crystal & space group & case & functional & remark & formation enthalpy [eV] \\
\hline
cubic ZrN & - & neutral V_N center, 32-site supercell, μ_N at the N-rich limit & LDA & doubtful: it includes the strain energy of another functional's geometry & 4.18 \\
TiMoSe4 & Cm & neutral Mo_Ti center, relative to the pure elements, supercell of 36 atoms & r2SCAN+D3(BJ) & - & 0.95 \\
Sr2Au3Bi & Fmmm & neutral V_Sr center (13-fold site), relative to the pure elements, supercell of 36 atoms & optB88-vdW & doubtful: it includes the strain energy of another functional's geometry & 3.47 \\
Hf2TiTaN & P4/mmm & neutral Ta_Ti center, relative to the pure elements, supercell of 30 atoms & r²SCAN & - & 0.51 \\
In2Al3P2As3 & Imm2 & neutral Al-on-P antisite (next to 4 Al), 30-atom cell, from the pure elements & GGA-PBEsol & - & 3.67 \\
Hf3ZrO8 & Pm & neutral Zr vacancy, 48-atom cell, from the pure elements & r²SCAN & - & 16.07 \\
TiIrGe & Pnma & neutral Ir vacancy, 24-atom cell, from the pure elements & GGA-PBEsol & - & 1.63 \\
Sr2CaCu2 & P4/mbm & neutral B interstitial, 30-atom cell, from the pure elements & MACE-MPA-0 (machine-learned potential) & - & 0.77 \\
BaPd2Al9 & P6/mmm & neutral Al_Pd center, relative to the pure elements, supercell of 24 atoms & HSE & doubtful: it includes the strain energy of another functional's geometry & 3.85 \\
HfZr2O & Pnna & neutral O vacancy, 32-atom cell, from the pure elements & GGA-PBEsol & - & 5.77 \\
Sc2ZnO4 & R3m & neutral V_Sc center (6-fold site), relative to the pure elements, supercell of 28 atoms & GGA-PBEsol & - & 13.00 \\
Pd2AuAgSn4 & P2/m & neutral Pd vacancy (next to 2 Ag and 6 Sn), 32-atom cell, from the pure elements & r²SCAN & - & 1.49 \\
Na2CdGeO4 & I-4 & neutral Ge_Cd center, relative to the pure elements, supercell of 40 atoms & r2SCAN+D3(BJ) & - & 0.89 \\
In6GaN7 & Imm2 & neutral In_i center, relative to the pure elements, supercell of 28 atoms & HSE & doubtful: it includes the strain energy of another functional's geometry & 6.11 \\
ordered In0.125Ga0.25Al0.625N & Pmm2 & neutral Ga_Al center (site 4 of 4), relative to the pure elements, supercell of 32 atoms & r2SCAN+rVV10 & - & 2.48 \\
CaLa2Zn & P4mm & neutral La-on-Ca antisite, 32-atom cell, from the pure elements & r2SCAN+D3(BJ)-ATM+SOC & doubtful: it includes the strain energy of another functional's geometry & -0.22 \\
CaYAgAl & F-43m & neutral Al-on-Ag antisite, 32-atom cell, from the pure elements & r²SCAN & - & -0.16 \\
SrAs2S4 & P1 & neutral V_S center (site 3 of 4), relative to the pure elements, supercell of 35 atoms & AM05 & doubtful: it includes the strain energy of another functional's geometry & 0.47 \\
Ni6InSb & P-6m2 & neutral In_Ni center (site 1 of 2), relative to the pure elements, supercell of 24 atoms & MACE-MPA-0 (machine-learned potential) & - & 1.01 \\
Mn2FeB2 & P4/mbm & neutral Mn vacancy, 40-atom cell, from the pure elements & PET-OMat-S (machine-learned potential) & - & 2.67 \\
Cd7HgS6Te2 & P3m1 & neutral Te vacancy (site 2 of 2), 48-atom cell, from the pure elements & r²SCAN & - & 1.65 \\
InAl5Sb6 & Pm & neutral Al interstitial, 24-atom cell, from the pure elements & GGA-PBEsol & doubtful & 1.99 \\
ordered Cd0.125Zn0.875O & P3m1 & neutral O_i center, relative to the pure elements, supercell of 48 atoms & LDA & doubtful: it includes the strain energy of another functional's geometry & 0.69 \\
ordered Cd0.75Zn0.25S0.75Te0.25 & P1 & neutral V_Zn center (next to 4 S), relative to the pure elements, supercell of 32 atoms & PET-OMat-S+D3(BJ) (machine-learned potential) & - & 3.28 \\
RuCuO4 & Pnc2 & neutral V_O center (next to 2 Cu and 1 Ru), relative to the pure elements, supercell of 24 atoms & HSE & doubtful: it includes the strain energy of another functional's geometry & 0.30 \\
TaCo6Al & P-6m2 & neutral Al-on-Co antisite (site 2 of 2), 24-atom cell, from the pure elements & HSE & doubtful: it includes the strain energy of another functional's geometry & -0.16 \\
Co6AgCu & C2/m & neutral Ag-on-Co antisite (next to 3 Ag, 8 Co and 1 Cu), 32-atom cell, from the pure elements & r²SCAN & doubtful: it includes the strain energy of another functional's geometry & 1.01 \\
VGe2 & I4/mmm & neutral Vac_V center, 27-site supercell, μ_V at the V-rich limit & r²SCAN & - & 3.01 \\
Pb4SnS4Se & C2/m & neutral O_i center, relative to the pure elements, supercell of 30 atoms & MACE-MPA-0 (machine-learned potential) & - & -0.74 \\
Hf4ZnInC2 & P-6m2 & neutral V_Hf center (site 2 of 2), relative to the pure elements, supercell of 32 atoms & HSE & doubtful: it includes the strain energy of another functional's geometry & 5.15 \\
Hf3Ir2Au3 & P-62m & neutral Hf_Ir center, relative to the pure elements, supercell of 24 atoms & r²SCAN & doubtful & 3.56 \\
MgSnO2 & Aem2 & neutral F_i center, relative to the pure elements, supercell of 32 atoms & PET-MAD-S 1.6+D3(BJ) (machine-learned potential) & - & -2.49 \\